Simulation summary

r2SCAN gives In₂Ni₃S₂ shandite (+3% strain along the [0001] axis, no transverse cell relaxation) a calculated band gap of 0.00 eV.
PBE+D3(BJ) gives beta-cesium chloride a static dielectric constant of 5.8. As measured, CsCl (Pm-3m) has a static permittivity of 6.95.
LDA gives AgW₃ (P2/m) (-3% uniaxial deformation along [010]) a density of states within about 0.2 eV of the Fermi level of 0.629 states/eV per atom.
PBEsol0 gives CuK₂As (Cmcm) (P = 1.5 GPa) a calculated band gap of 2.56 eV.
GFN1-xTB (tight binding) predicts that In7P4As3 (Cm) (-1.2% biaxial strain in the (001) plane) has an energy relative to the unstrained cell of 2.302 meV/atom and a mean in-plane stress, positive in tension of -1.140 GPa.
PBEsol gives Ti₂ZrHfO₈ (I4̄) a volume of 10.5 Å³ per atom.
PBE predicts that zinc-blende GaSb (F-43m) (-0.75% biaxial strain in the (110) plane) has a density of 5.357 g/cm³, a mean distance to the nearest neighbour of 2.677 Å, a shortest distance from Ga to its first shell of neighbours of 2.677 Å, a longest distance from Ga to its first shell of neighbours of 2.686 Å and a strain normal to the (110) plane of 0.424 %. In experiments on unstrained GaSb (F-43m), the density is 5.61 g/cm³ (300 K).
PBE predicts that Ir₂RuTiO₈ (Pmmm) (biaxially strained by +1% in the (001) plane) has a density of states within about 0.4 eV of the Fermi level of 0.530 states/eV per atom, an energy relative to the unstrained cell of 3.995 meV/atom and a mean in-plane stress, positive in tension of 5.893 GPa.
PBE gives SnZr₂SrBa₂O₉ (P3m1) a lattice constant a of 5.937 Å, a lattice constant c of 7.262 Å, a density of 6.049 g/cm³, a mean distance to the nearest neighbour of 2.262 Å, a shortest distance from O to its first shell of neighbours of 2.087 Å and a longest distance from O to its first shell of neighbours of 2.108 Å.
PET-OMat-S (machine-learned potential) gives Al₅Sb₃As₂ (I4̄m2) a volume of 27.4 Å³ per atom.
PBE gives CdZnSe2 (R3m) a density of 5.222 g/cm³, a mean distance to the nearest neighbour of 2.536 Å, a lattice constant a of 4.215 Å, a lattice constant c of 20.82 Å and a mean distance from the Se site to its 4 nearest neighbours of 2.591 Å.
rev-vdW-DF2 gives Ge₄SSe₃ (Pm) (-0.5% uniaxial deformation along [010]) a lattice constant a of 4.391 Å, a lattice constant b of 3.825 Å, a lattice constant c of 10.92 Å, a density of 5.065 g/cm³, a mean distance to the nearest neighbour of 2.540 Å and a shortest distance from S to its first shell of neighbours of 2.436 Å.
PBE gives PbBi (Pm-3m) a volume of 32.0 Å³ per atom.
PET-OMat-S (machine-learned potential) gives ZrHfCo₄Si₄ (P4/mmm) a volume of 13.5 Å³ per atom.
PBEsol predicts that cubic TaPb₂ScO₆ (Fm3̄m) has a formation energy of -2.44 eV per atom.
optB88-vdW gives InCuCoSb (Pmn2₁) a density of states within about 0.2 eV of the Fermi level of 0.651 states/eV per atom.
r2SCAN predicts that Cd₂SSe (Pmn2₁) (remark: without LO-TO splitting) has a highest zone-center phonon of 281 cm⁻¹.
AM05 gives SnMg₂SiO₆ (Cm) a shear modulus (Hill average) of 41.27 GPa, a Young's modulus (Hill average) of 106.1 GPa, a Poisson's ratio (Hill average) of 0.285, a longitudinal speed of sound in a polycrystal of 5.814 km/s and a transverse speed of sound in a polycrystal of 3.189 km/s.
r2SCAN predicts that KCaCO3F (P-6m2) (-1% biaxial strain in the (0001) plane) has an energy relative to the unstrained cell of 1.641 meV/atom and a mean in-plane stress, positive in tension of -1.449 GPa.
MACE-MPA-0 (machine-learned potential) gives MnCuCo2Pt2Ni2 (P4/mmm) a bulk modulus of 183 GPa.
PBE predicts that VMoS5 (I4mm) has a formation energy of -0.30 eV per atom.
HSE06 predicts that zinc silicon nitride (ZnSiN₂) (P3m1) (+2% uniaxial deformation along [0001]) has a calculated smallest direct gap of 1.771 eV.
vdW-DF2 gives NaLiMn2S4 (Pmm2) (+0.5% biaxial strain in the (001) plane) (remark: not the ground state) a calculated band gap of 0.00 eV.
LDA gives a two-dimensional (2D) nanosheet of ReWS₄ a density of states within about 0.2 eV of the Fermi level of 0.484 states/eV per atom.